DFT results

CoCu6 in R-3
functional: PBEsol
remark: without LO-TO splitting
ω_max(Γ): 255 cm-1

SiSe2 in P-3m1
functional: TASK
hole effective mass (harmonic mean over directions): 0.385 m_0

Cd4HgSSe4 in R3m
functional: HSE06
mass density: 5.837 g/cc
mean nearest-neighbour (NN) spacing: 2.628 Å
lattice parameter a: 4.314 Å
c lattice constant: 52.87 Å
average Cd-site bond length (4 nearest neighbors): 2.638 Å

SnGe2STe2 in P-3m1
functional: MS2
V/N: 25.0 Å3/atom

Ga3In5Se7S in P3m1, +1.6% equibiaxial strain in (0001)
functional: rev-vdW-DF2
V/N: 28.2 Å3/atom

In2BaO4 in R-3m, cell parameters taken from BaBi2O4
functional: rev-vdW-DF2
elastic stiffness constant C33: 122.5 GPa
elastic stiffness constant C44: 25.49 GPa
ν (Hill average): 0.205

MoTa7 in P4/mmm, +1% equibiaxial strain in (001)
functional: PBEsol
theoretical VBM–CBM gap: 0.00 eV

Ti2V2S5Se3 in Pm, cell parameters taken from V2Sn2S5Se3
functional: rev-vdW-DF2
mean nearest-neighbour (NN) spacing: 2.410 Å
average Ti-site bond length (6 nearest neighbors): 2.525 Å

TiMnF6 in P-1, -1% equibiaxial strain in (010)
functional: BLYP
remark: doubtful
conduction-band effective mass: 3.02 m_0

CIN in R3m
functional: HSE06+D3
V/N: 28.2 Å3/atom

Rh2LaSi2 in I4/mmm, cell parameters taken from URh2Si2
functional: PBEsol+SOC
average DOS within approximately ±0.4 eV of the Fermi level: 0.489 states/eV per atom

Cu8Ag in C2/m
functional: OFR2
remark: doubtful: it includes the strain energy of another functional's geometry
energy per atom referenced to the P-31m structure: -5.71 meV atom⁻¹

Ni8Y2SiGe in Immm, +2% equibiaxial strain in (001)
functional: r2SCAN
maximum first-shell Ni–neighbour separation r_max: 2.936 Å
ε_zz (z normal to the (001) plane): -1.515 %

FeVMn4Ge2N2 in I422
functional: r2SCAN
remark: doubtful
average DOS within approximately ±0.2 eV of the Fermi level: 0.673 states/eV per atom
spin polarisation in the vicinity of the Fermi level: -13.56 %
maximum atom-resolved spin moment: 2.476 μ_B

Ni6PtGe in P-6m2, FM state
functional: LDA (VWN)
net magnetic moment μ: 0.11 μB/atom

PbNiH6 in R-3m, +2.4% equibiaxial strain in (10-10)
functional: revTPSS
theoretical E_g^dir: 2.540 eV

SnCu2Zr in P63/mmc, -1.2% equibiaxial strain in (0001)
functional: HSE06
average DOS within approximately ±0.2 eV of the Fermi level: 0.114 states/eV per atom

BaLiZnAl in R3m
functional: HSE06
remark: doubtful: it includes the strain energy of another functional's geometry
E_form: -0.23 eV per atom

Mg4NiPtS8 in C2/m
functional: SCAN+rVV10
remark: doubtful: the average over energy may be far from the value at the Fermi level itself, and can even change the other way
average DOS within approximately ±0.4 eV of the Fermi level: 0.317 states/eV per atom

PtRh6 in C2/m
functional: PBEsol
E_form: -0.01 eV per atom

half-Heusler PbPdZr
functional: MACE-MPA-0 (machine-learned potential)
lowest ω_opt(Γ) (< 0 if imaginary): 127.0 cm-1

Al3Au2PtZr2Hf in Amm2
functional: OFR2
average DOS within approximately ±0.2 eV of the Fermi level: 0.361 states/eV per atom

KAlS2 in C2
functional: PET-MAD-S 1.6 (machine-learned potential)
remark: without LO-TO splitting
ω_max(Γ): 535 cm-1

Ba3CdO4 in Cmmm
functional: PBEsol
conduction-band effective mass: 0.32 m_0

Y2Ag2ZrTiS8 in C2/m
functional: HSE06
E_form: -1.55 eV per atom

NbMo3S2Se6 in P3m1
functional: rev-vdW-DF2
reflectance R at λ = 589 nm: 45.03 %
refractive index at 589 nm: 4.803
extinction coefficient at 589 nm: 1.131
refractive index at 193 nm: 1.447
extinction coefficient at 193 nm: 2.082

RhZnCl6 in R-3
functional: SevenNet-l3i5 (machine-learned potential)
elastic stiffness constant C44: 12.59 GPa
ν (Hill average): 0.304
polycrystalline P-wave velocity: 3.704 km/s
shear sound speed (polycrystalline): 1.965 km/s
Debye temperature derived from elastic moduli: 235.2 K

Ni2Co3Fe in Amm2
functional: PET-OMat-S (machine-learned potential)
remark: without LO-TO splitting
ω_max(Γ): 290 cm-1

Ca3Ag2Ga in P4/mmm
functional: rev-vdW-DF2
remark: doubtful: it includes the strain energy of another functional's geometry
E_form: -0.40 eV per atom

ZrB in Pnma
functional: MS-B86bl
average DOS within approximately ±0.2 eV of the Fermi level: 0.605 states/eV per atom

SnInCuTe4 in Imma
functional: r2SCAN
mass density: 6.306 g/cc
mean nearest-neighbour (NN) spacing: 2.702 Å
lattice parameter a: 8.417 Å
lattice constant b: 8.431 Å
c lattice constant: 11.98 Å
average Te-site bond length (4 nearest neighbors): 2.881 Å

Pd5MnAs in P4/mmm, -1% equibiaxial strain in (001)
functional: PET-OMat-S (machine-learned potential)
remark: not the ground state
E_strained − E_unstrained: 1.716 meV atom⁻¹
mean in-plane stress σ_∥ (positive = tensile): -1.860 GPa